{"compound": "GaAlP₂", "space_group": "Pmn2₁", "system": "P_{Ga}⁰, +1.5% biaxial (001) strain, 32-atom supercell, elemental reference states", "method": "MACE-MPA-0+D3(BJ) (machine-learned potential)", "formation energy E_f [eV]": 2.3}